DFT results

We ran the study of a defect (r2SCAN+rVV10, against HSE06's band edges) on the lithium interstitial in Ag2HgGeTe2Se2 [C2] and found that its defect's formation energy in mid-gap, under the growth that favours it is 0.41 eV and its interstitial's formation energy in mid-gap, from its element is -1.63 eV. We ran the study of a defect (r2SCAN, against HSE06's band edges) on Ag on In's site in wurtzite InP [P63mc] and found that its defect's formation energy in mid-gap, under the growth that favours it is 1.87 eV. We ran the study of a defect (r2SCAN, against HSE06's band edges, with one trapped carrier's self-interaction removed) on interstitial oxygen in Sr2Al2O5 [Ima2] and found that its defect's formation energy in mid-gap, under the growth that favours it is -1.21 eV and its interstitial's formation energy in mid-gap, from its element is -2.31 eV. We ran the study of a defect (r2SCAN, against HSE06's band edges) on the nitrogen interstitial in ordered In0.5Al0.5P [P-4m2] and found that its defect's formation energy in mid-gap, under the growth that favours it is 3.35 eV and its interstitial's formation energy in mid-gap, from its element is 1.58 eV. We ran the study of a defect (r2SCAN, against HSE06's band edges) on interstitial magnesium in MgBeSn2P4 [I-4] and found that its defect's formation energy in mid-gap, under the growth that favours it is 2.00 eV and its interstitial's formation energy in mid-gap, from its element is 0.78 eV. When lithium on the magnesium site in ordered Mg0.5Hg0.5SiAs2 [I-4] is calculated with the study of a defect (r2SCAN, against HSE06's band edges), the defect's formation energy in mid-gap, under the growth that favours it is 0.26 eV and the defect's formation energy in mid-gap on its cheapest site, under the growth that favours it is 0.26 eV. When interstitial N in chalcopyrite CuInSe2 [I-42d] is calculated with the study of a defect (r2SCAN, against HSE06's band edges), the defect's formation energy in mid-gap, under the growth that favours it is 3.87 eV and the interstitial's formation energy in mid-gap, from its element is 2.84 eV. We ran the study of a defect (r2SCAN, against HSE06's band edges) on nitrogen on the oxygen site in Cu2GeO3 [Cc] and found that its defect's formation energy in mid-gap, under the growth that favours it is 1.77 eV. We ran the study of a defect (r2SCAN+rVV10, against HSE06's band edges) on germanium on the nitrogen site in Sr3N2 [Ia-3] and found that its defect's formation energy in mid-gap, under the growth that favours it is 3.36 eV. We ran the study of a defect (r2SCAN, against HSE06's band edges) on silver on the copper site in stannite-type Cu2ZnSnS4 and found that its defect's formation energy in mid-gap, under the growth that favours it is 0.22 eV. We ran the study of a defect (r2SCAN+rVV10, against HSE06's band edges) on the nitrogen interstitial in Cu2HgSiTe3S [Cm] and found that its defect's formation energy in mid-gap, under the growth that favours it is 3.92 eV and its interstitial's formation energy in mid-gap, from its element is 1.76 eV. We ran the study of a defect (r2SCAN, against HSE06's band edges) on interstitial Zn in Al4GeO8 [C2/m] and found that its defect's formation energy in mid-gap, under the growth that favours it is 1.94 eV and its interstitial's formation energy in mid-gap, from its element is 0.98 eV. We ran the study of a defect (r2SCAN+rVV10, against HSE06's band edges) on vanadium on the indium site in CdIn2SiAs4 [I-42m] and found that its defect's formation energy in mid-gap, under the growth that favours it is 1.10 eV. We ran the study of a defect (r2SCAN, against HSE06's band edges) on interstitial P in Ga2SnO4 [Ama2] and found that its defect's formation energy in mid-gap, under the growth that favours it is 4.04 eV and its interstitial's formation energy in mid-gap, from its element is 2.30 eV. When nickel on the aluminum site in ordered Ga0.875Al0.125P [F-43m] is calculated with the study of a defect (r2SCAN, against HSE06's band edges), the defect's formation energy in mid-gap, under the growth that favours it is 1.29 eV and the defect's formation energy in mid-gap on its cheapest site, under the growth that favours it is 1.29 eV. We ran the study of a defect (r2SCAN, against HSE06's band edges) on vanadium on the germanium site in CaIrO3-type MgGeO3 and found that its defect's formation energy in mid-gap, under the growth that favours it is 0.23 eV. When the magnesium interstitial in La2Ti2O7 [P21] is calculated with the study of a defect (r2SCAN, against HSE06's band edges, with one trapped carrier's self-interaction removed), the defect's formation energy in mid-gap, under the growth that favours it is -2.02 eV and the interstitial's formation energy in mid-gap, from its element is -3.49 eV. When cobalt on the silicon site in 6H-SiC is calculated with the study of a defect (r2SCAN, against HSE06's band edges), the defect's formation energy in mid-gap, under the growth that favours it is 3.81 eV and the defect's formation energy in mid-gap on its cheapest site, under the growth that favours it is 3.81 eV. When the cadmium interstitial in skutterudite CoAs3 is calculated with the study of a defect (r2SCAN, against HSE06's band edges), the defect's formation energy in mid-gap, under the growth that favours it is 1.07 eV and the interstitial's formation energy in mid-gap, from its element is 0.97 eV. We ran the study of a defect (r2SCAN, against HSE06's band edges) on Ge on Te's site in Al2SiTe [I-42d] and found that its defect's formation energy in mid-gap, under the growth that favours it is 1.33 eV. When the copper interstitial in Y3InO6 [R-3] is calculated with the study of a defect (r2SCAN, against HSE06's band edges), the defect's formation energy in mid-gap, under the growth that favours it is 2.21 eV and the interstitial's formation energy in mid-gap, from its element is 2.21 eV. When interstitial cadmium in Cd2OTe [I-42d] is calculated with the study of a defect (r2SCAN, against HSE06's band edges), the defect's formation energy in mid-gap, under the growth that favours it is -0.04 eV and the interstitial's formation energy in mid-gap, from its element is -0.04 eV. When the aluminum interstitial in c-In2O3 is calculated with the study of a defect (r2SCAN, against HSE06's band edges), the defect's formation energy in mid-gap, under the growth that favours it is -0.80 eV and the interstitial's formation energy in mid-gap, from its element is -4.47 eV. When Ta on Mo's site in AgMoO2(PO4) [P21/c] is calculated with the study of a defect (r2SCAN, against HSE06's band edges, with one trapped carrier's self-interaction removed), the defect's formation energy in mid-gap, under the growth that favours it is 1.61 eV.